Calculated properties

Crystal	Symmetry	System	Functional	Remark	E_surf [J/m²]
Cu5Rh2	C2/c, monoclinic	(100) facet, 11.4 Å film	PBEsol	-	2.0
Al3InPAs3	R3m, rhombohedral	(11-20) facet, 6.1 Å film	HSE06	-	0.8
AuZn	P213	(001) surface, 7.5 Å film	r²SCAN+SOC	-	0.9
Gd2CCl	R-3m, rhombohedral	(11-20) facet, 7.3 Å film	BEEF-vdW	doubtful: it includes the strain energy of another functional's geometry	1.1
BiNbZr3	C2/m, monoclinic	(001) facet, 11.0 Å film	HSEsol	doubtful: it includes the strain energy of another functional's geometry	1.0
Mo3Nb2Ta	P4/mmm, tetragonal	(110) facet, 9.0 Å film	LDA	doubtful: it includes the strain energy of another functional's geometry	3.0
SnCu2Te3	Imm2, orthorhombic	(100) facet, 4.3 Å film	PBEsol	-	0.4
fluorite-type Sn2Pt	-	(311) facet, 5.8 Å film	HSE06	doubtful: it includes the strain energy of another functional's geometry	0.8
BiLi9Sb2	Immm, orthorhombic	(001) facet, 20.8 Å film	LAK	doubtful: it includes the strain energy of another functional's geometry	0.5
Zn2AgBa	R3m, rhombohedral	(11-20) facet, 4.5 Å film	LDA	doubtful: it includes the strain energy of another functional's geometry	0.8
TlLuS2	R-3m, rhombohedral	(11-20) facet, 7.7 Å film	GAM	doubtful: it includes the strain energy of another functional's geometry	0.5
Sn3NiPt2La3	P-62m, hexagonal	(10-10) facet, 19.7 Å film	HSE06	doubtful: it includes the strain energy of another functional's geometry	1.1
ordered MgSe0.5Te0.5	R3m, rhombohedral	(11-20) facet, 10.9 Å film	r2SCAN	-	0.4
Au5PdCa6	Cmmm, orthorhombic	(010) facet, 22.6 Å film	HSE06	doubtful: it includes the strain energy of another functional's geometry	0.6
ScPd7Ga2	I4/mmm	(100) surface, 4.0 Å film	PET-OMAD-S (machine-learned potential)	-	1.6
CuNb5	P4/mmm, tetragonal	(101) facet, 12.4 Å film	PET-OMat-S (machine-learned potential)	-	2.3
GaNiZr	P-62m, hexagonal	(10-10) facet, 17.7 Å film	r²SCAN+SOC	doubtful: it includes the strain energy of another functional's geometry	2.3
WTa	Fd-3m, cubic	(110) facet, 6.8 Å film	HSE06	doubtful: it includes the strain energy of another functional's geometry	3.2
SnCaO3	Cmcm, orthorhombic	(110) facet, 9.0 Å film	r²SCAN+D3(BJ)-ATM	-	1.9
In3AlAs4	P3m1	(11-20) surface, 8.4 Å film	PBEsol	-	0.5
ordered Mg0.5Zn0.5Sc	Fm-3m, cubic	(110) facet, 9.7 Å film	r2SCAN	-	1.2
BiAg5Mg4	P4/mmm, tetragonal	(110) facet, 9.5 Å film	PBEsol	-	0.8
CuPtCo	P4mm, tetragonal	(110) facet, 5.7 Å film	r2SCAN	-	2.1
Ag4Au4Pt	I4/mmm, tetragonal	(001) facet, 4.1 Å film	PET-OMAD-S (machine-learned potential)	-	1.3